compound & case & functional & remark & result \\
\hline
gaseous RhCl(PF3)2⁺ & doublet, cation of: chlorobis(trifluorophosphine)rhodium & ωB97X-D3(BJ) & - & energy of zero-point vibrations 0.654 eV \\
gaseous Mo(NMe2)2⁻ & quartet, anion of: bis(dimethylamido)molybdenum & ωB97X-D3(BJ) & - & energy of zero-point vibrations 4.399 eV \\
gaseous In(AsH3) & name: (arsine)indium & ωB97X-D3(BJ) & - & energy of zero-point vibrations 0.629 eV; harmonic wavenumber of the lowest-frequency vibration 104 cm-1; highest ν$_{harm}$ 2292 cm-1 \\
gaseous ZnCl2(thf) & name: dichloro(tetrahydrofuran)zinc & ωB97X-D3(BJ) & - & energy of zero-point vibrations 3.335 eV \\
gaseous YCl2(SMe) & name: dichloro(methanethiolato)yttrium & ωB97X-D3(BJ) & - & energy of zero-point vibrations 1.117 eV; harmonic wavenumber of the lowest-frequency vibration 30 cm-1; highest ν$_{harm}$ 3175 cm-1 \\
gaseous Sr(O2CH)2 & name: bis(formato)strontium & ωB97X-D3(BJ) & - & energy of zero-point vibrations 1.255 eV \\
gaseous SiCl2(NEtMe)⁺ & singlet, cation of: dichloro(ethylmethylamido)silicon & ωB97X-D3(BJ) & - & energy of zero-point vibrations 3.190 eV \\
gaseous ZrCl2(OtBu) & name: (tert-butoxo)dichlorozirconium & ωB97X-D3(BJ) & - & energy of zero-point vibrations 3.494 eV \\
gaseous Rh(CO)(N2)⁻ & singlet, anion of: carbonyl(dinitrogen)rhodium & ωB97X-D3(BJ) & - & energy of zero-point vibrations 0.409 eV; harmonic wavenumber of the lowest-frequency vibration 57 cm-1; highest ν$_{harm}$ 2254 cm-1 \\
gaseous SnCl4(thf)⁺ & doublet, in loosely held pieces, cation of: tetrachloro(tetrahydrofuran)tin & ωB97X-D3(BJ) & - & energy of zero-point vibrations 3.274 eV \\
gaseous AuCl3⁺ & doublet, rearranged, cation of: gold trichloride & ωB97X-D3(BJ) & - & energy of zero-point vibrations 0.090 eV \\
gaseous SiCl2(OiPr)⁻ & singlet, anion of: dichloro(isopropoxo)silicon & ωB97X-D3(BJ) & - & energy of zero-point vibrations 2.771 eV \\
gaseous NH2F⁺ & doublet, cation of: fluoroamine & ωB97X-D3(BJ) & - & energy of zero-point vibrations 0.720 eV \\
gaseous ZnO⁻ & doublet, anion of: zinc monoxide & ωB97X-D3(BJ) & - & energy of zero-point vibrations 0.039 eV; vibrational wavenumber in the harmonic approximation 627 cm-1 \\
gaseous IrMe⁻ & doublet, anion of: methyliridium & ωB97X-D3(BJ) & - & energy of zero-point vibrations 0.912 eV; harmonic wavenumber of the lowest-frequency vibration 461 cm-1; highest ν$_{harm}$ 2977 cm-1 \\
gaseous GeCl2(OtBu)⁻ & singlet, anion of: (tert-butoxo)dichlorogermanium & ωB97X-D3(BJ) & - & energy of zero-point vibrations 3.490 eV \\
gaseous ZnEt(NEt2) & name: (diethylamido)(ethyl)zinc & ωB97X-D3(BJ) & - & energy of zero-point vibrations 5.545 eV \\
gaseous TiF3(NMe2)⁻ & doublet, anion of: (dimethylamido)trifluorotitanium & ωB97X-D3(BJ) & - & energy of zero-point vibrations 2.344 eV \\
gaseous TiF3(NH2) & name: amidotrifluorotitanium & ωB97X-D3(BJ) & - & energy of zero-point vibrations 0.863 eV; harmonic wavenumber of the lowest-frequency vibration 72 cm-1; highest ν$_{harm}$ 3673 cm-1 \\
gaseous BCl2(NH2)⁺ & doublet, cation of: aminodichloroborane & ωB97X-D3(BJ) & - & energy of zero-point vibrations 0.858 eV; harmonic wavenumber of the lowest-frequency vibration 150 cm-1; highest ν$_{harm}$ 3534 cm-1 \\
gaseous PbH4⁻ & doublet, anion of: lead tetrahydride & ωB97X-D3(BJ) & the ion is at best metastable & energy of zero-point vibrations 0.475 eV; harmonic wavenumber of the lowest-frequency vibration 337 cm-1; highest ν$_{harm}$ 1560 cm-1 \\
gaseous MoCl5(NHMe2) & name: pentachloro(dimethylamine)molybdenum & ωB97X-D3(BJ) & - & energy of zero-point vibrations 2.849 eV \\
gaseous SO(OH)2⁻ & doublet, in loosely held pieces, anion of: sulfurous acid & ωB97X-D3(BJ) & - & energy of zero-point vibrations 0.851 eV; harmonic wavenumber of the lowest-frequency vibration 65 cm-1; highest ν$_{harm}$ 3731 cm-1 \\
gaseous Sc(MeCp)2⁺ & singlet, cation of: bis(methylcyclopentadienyl)scandium & ωB97X-D3(BJ) & - & energy of zero-point vibrations 6.153 eV \\
gaseous MoCp(CO)(NO)⁺ & doublet, cation of: carbonyl(cyclopentadienyl)(nitrosyl)molybdenum & ωB97X-D3(BJ) & - & energy of zero-point vibrations 2.777 eV \\
gaseous BCl2(acac)⁺ & doublet, cation of: (acetylacetonato)dichloroborane & ωB97X-D3(BJ) & - & energy of zero-point vibrations 3.308 eV \\
gaseous Mo(O)H & name: hydridooxomolybdenum & ωB97X-D3(BJ) & - & energy of zero-point vibrations 0.214 eV \\
gaseous PdI⁺ & triplet, cation of: palladium monoiodide & ωB97X-D3(BJ) & a ground state's spin is unsure & energy of zero-point vibrations 0.011 eV; vibrational wavenumber in the harmonic approximation 183 cm-1 \\
gaseous AlMe2(OtBu)⁺ & doublet, cation of: (tert-butoxo)dimethylaluminium & ωB97X-D3(BJ) & - & energy of zero-point vibrations 5.346 eV \\
gaseous ZrCpCl3⁻ & doublet, anion of: trichloro(cyclopentadienyl)zirconium & ωB97X-D3(BJ) & - & energy of zero-point vibrations 2.369 eV \\
gaseous AlF(NH2)⁻ & singlet, anion of: amidofluoroaluminium & ωB97X-D3(BJ) & - & energy of zero-point vibrations 0.711 eV; harmonic wavenumber of the lowest-frequency vibration 227 cm-1; highest ν$_{harm}$ 3654 cm-1 \\
gaseous ZnEt(NEtMe)⁻ & doublet, anion of: ethyl(ethylmethylamido)zinc & ωB97X-D3(BJ) & the ion is at best metastable & energy of zero-point vibrations 4.699 eV \\